Q: What does DFT (PBE) give for the Ge3C (11-20) surface (space group R3m, No. 160) (3.6 Å thin film)?
A: The electron affinity is 4.0 eV.

Task: estimate the r2SCAN meta-GGA result for the CdZnSSe (11-20) surface (space group R3m, No. 160) (8.0 Å thin film).
Answer: electron affinity 4.0 eV

Q: What does PBEsol+D3 give for the LiAlO2 (001) surface (space group P41212, No. 92) (4.7 Å thin film)?
A: The electron affinity is 2.6 eV.

Task: estimate the HSE06@PBE result for the HfSnS4 (100) surface (space group P21, No. 4) (6.2 Å thin film).
Answer: electron affinity 4.8 eV

Task: estimate the DFT (PBEsol) result for a two-dimensional structure of Zr8S12TeSe3.
Answer: electron affinity 5.3 eV

Q: What does PBEsol+D3(BJ) give for a two-dimensional structure of Sn2S3Se (space group Cm, No. 8) (number of layers: 1) (remark: doubtful)?
A: The electron affinity is 5.2 eV.

Q: What does DFT (PBE) give for the (100) surface of HfO2 (space group P42/nmc) (5.4 Å film)?
A: The electron affinity is 2.0 eV.
As measured, HfO2 (phase not stated) has an electron affinity of 2.5 eV.

Task: estimate the DFT-LDA result for the PbF2 (111) surface (space group Fm-3m, No. 225) (6.8 Å thin film).
Answer: electron affinity 2.4 eV

Q: What does HSE06@PBE give for the (001) surface of PtSiS (space group P213) (11.7 Å film)?
A: The electron affinity is 4.9 eV.

Task: estimate the HSE06 hybrid DFT result for a sheet of GeSb2Se4 (space group R3m) (1 layer) (remark: doubtful).
Answer: electron affinity 4.7 eV

Task: estimate the optB88-vdW result for a film with its surfaces parallel to the (11-20) planes of InAlP2 (slab thickness ca. 8 Å, Miller indices {110} referred to the underlying cubic lattice).
Answer: electron affinity 4.2 eV

Task: estimate the HSEsol result for a two-dimensional structure of PtSnMoSe6 (space group R3, No. 146) (number of layers: 1) (remark: doubtful).
Answer: electron affinity 4.9 eV

Q: What does PBE0@PBE give for a two-dimensional structure of 4H-SnS2 (3 layers thick)?
A: The electron affinity is 4.8 eV.
In the lab, SnS2 (P-3m1) shows an electron affinity of 4.16 eV (single crystal, 300 K, slight surface contamination, possible band bending, XPS and IPES).

Task: estimate the revPBE+D3(BJ) result for a two-dimensional structure of BiSbTe3.
Answer: electron affinity 4.0 eV

Task: estimate the DFT (PBE) result for the CdHgSeTe (11-20) surface (space group P3m1, No. 156) (4.5 Å thin film).
Answer: electron affinity 3.4 eV

Q: What does B3LYP give for the (100) surface of TiGeO4 (space group Cmmm) (9.6 Å film)?
A: The electron affinity is 5.8 eV.

Q: What does r2SCAN meta-GGA give for a two-dimensional structure of 3R-WS2 (2 layers thick) (remark: doubtful)?
A: The electron affinity is 4.0 eV.

Q: What does HSE06@PBE give for the HfZrO4 (100) surface (space group I-4m2, No. 119) (4.0 Å thin film)?
A: The electron affinity is 2.2 eV.

Task: estimate the DFT-LDA result for the Cd2SeTe (11-20) surface (space group P3m1, No. 156) (4.4 Å thin film).
Answer: electron affinity 3.7 eV

Q: What does DFT (PBEsol) give for the LaAgOS (100) surface (space group P4/nmm, No. 129) (12.3 Å thin film)?
A: The electron affinity is 2.7 eV.

Q: What does r2SCAN meta-GGA give for a two-dimensional structure of SnPtS2Se2?
A: The electron affinity is 4.8 eV.

Q: What does DFT (PBE) give for the point defect Ti_{Hf}⁰ in a sheet of Hf3TiSe8 (36-site supercell)?
A: The electron affinity is 5.3 eV.

Q: What does DFT (PBE) give for the CaO (110) surface (6.8 Å thin film)?
A: The electron affinity is 1.5 eV.
Measurements on CaO (Fm-3m) find an electron affinity of 1 eV.

Task: estimate the revPBE result for the (001) surface of GeSnO4 (space group P21/c) (5.1 Å film).
Answer: electron affinity 6.0 eV